Computed values

HSE06 predicts that ErInTe$_2$ [R-3m] (remark: 4f levels left out) has a theoretical direct gap E$_g$^dir of 1.36 eV.
PBEsol-1/2 on O 2p predicts that Bi2O2(TeO3) [Aem2] (shells: O 2p) has a difference between the smallest direct and fundamental band gaps with PBEsol-1/2 applied to O 2p of 0.00 eV.
r²SCAN+rVV10 predicts that Cd$_3$Te$_2$S [Cc] has a ΔH$_f$ of -0.6 eV per atom.
r²SCAN+D4 predicts that ordered GeTe$_{0.5}$Se$_{0.5}$ [Pmc2$_1$] has a volumetric mass density of 5.53 g cm⁻³ and a formation energy ΔE$_{cp}$ relative to the most competing phases of 49 meV atom⁻¹.
r2SCAN gives Fe$_{13}$Ge$_2$ [C2/m] a bulk elastic modulus of 161 GPa.
the study of adsorption in HSE06 (starting from r²SCAN's structures) gives the (100) LiCuAl$_2$Te$_4$ surface [I-4] a HSE06 ΔE$_{ads}$(H) of 0.38 eV.
r2SCAN predicts that the (110) Ag$_2$GaSe$_3$ surface [Cc] (remark: on the AgSe side of (110), next to Se) has an energy barrier for H$_2$O dissociation from the molecularly adsorbed state (r²SCAN) of 1.29 eV, a DFT-r2SCAN reaction barrier for H$_2$O dissociation starting from the free molecule and clean surface of 0.93 eV and an E$_{TS}$ for H$_2$O dissociation in r2SCAN of 0.933 eV.
r²SCANh gives IrVO$_5$ [C2/c] a maximum atomic magnetic moment μ$_{max}$ of 0.54 Bohr magnetons and a net magnetization of 0.00 T.
r2SCAN gives an isolated V impurity in Ta$_4$CN [C2/m] a solution energy of V of -0.19 eV, a dissolution energy of vanadium at saturation of 0.30 eV and a relaxation volume of the V solute of -3.2 Å3.
r2SCAN gives Yb$_3$AlO [Pm-3m] a ΔH$_f$ of -1.5 eV per atom.
r2SCAN gives CoBe3 [Immm] a bulk elastic modulus of 173 GPa.
DD-RSH-CAM with spin-orbit coupling predicts that Zn2SiS4 [I-4] has a theoretical band gap E$_g$ of 4.4 eV.
r²SCAN+rVV10 gives TaVReS$_6$ [P1] a volume per atom of 18 Å3/atom.
r2SCAN gives the (012) Sc$_5$Ni$_4$Si$_6$ surface [Immm] (spin-unpolarized) a work function Φ of 3.9 eV.
r2SCAN gives TaNi$_9$Ge$_2$ [P4/mmm] a net magnetic moment μ of 0.0 Bohr magnetons per atom.
r²SCAN+U predicts that CaV$_4$O$_{10}$ [P-1] has a bulk elastic modulus of 100 GPa.
r2SCAN gives the (21-30) hexagonal YSi$_2$ surface a work function Φ of 4.0 eV. In the lab, YSi2 (phase not stated) shows a work function of 3.48 eV (thermionic emission).
HSE06 with spin-orbit coupling where it matters, averaged at 300 K, over all directions gives chalcopyrite CuBS$_2$ an avg. m$_h$* at the HSE06 level of 0.83 m_0.
r2SCAN gives the (10-10) LaCo$_4$B surface [P6/mmm] a surface energy per unit area of 1.7 J/m².
r2SCAN predicts that the (100) surface of Sr2V5O9 [P4/mmm] has a surface energy per unit area of 1.3 J/m².
r²SCANh gives NaCu15Mo8O32 [C2] a net magnetic moment μ of 0.0 Bohr magnetons per atom.
r2SCAN gives a phosphorus interstitial defect in D03 Fe$_3$Co (remark: sensitive to the k-mesh) a binding energy of a single interstitial P atom of -2.74 eV.
HSE06 predicts that Ba2HfO4 [I4/mmm] has a theoretical direct gap E$_g$^dir of 5.07 eV, a volumetric mass density of 7.36 g cm⁻³ and a formation energy ΔE$_{cp}$ relative to the most competing phases of -11 meV atom⁻¹.
HSE06 predicts that Ne$_{63}$Ag [Fm-3m] has a theoretical band gap E$_g$ of 1.6 eV.
r2SCAN predicts that ZrMo3B2C2 [Amm2] has a shear modulus G of 185 GPa and a tensile modulus of 457 GPa.
r2SCAN predicts that a neutral oxygen vacancy in tetragonal perovskite BaTiO$_3$ has a M$_{tot}$(with vacancy) − M$_{tot}$(pristine) of 0.00 Bohr magnetons.
HSE06 predicts that CaPb$_7$Ti$_8$O$_{24}$ [Pm-3m] has a theoretical band gap E$_g$ of 2.7 eV.
r²SCAN+rVV10 gives CuIn2Se4 [Fd-3m] a volume per atom of 24 Å3/atom.
r²SCAN+rVV10 predicts that Ta$_5$Te$_2$ [I4/mmm] has a volume per atom of 21 Å3/atom.
r²SCANh gives Zn2SiO4 [Pbca] a theoretical direct gap E$_g$^dir of 4.35 eV, a volumetric mass density of 4.62 g cm⁻³ and a formation energy ΔE$_{cp}$ relative to the most competing phases of 47 meV atom⁻¹. As measured, Zn2SiO4 (willemite, R-3) has a band gap of 5.4 eV and a density of 3.9 g/cm³.
HSE06 predicts that NaVO2F2 [P21] has a theoretical band gap E$_g$ of 3.9 eV.
DD-r²SCANH with spin-orbit coupling predicts that Li$_2$SrSnSe$_4$ [I-42m] has a theoretical band gap E$_g$ of 3.1 eV.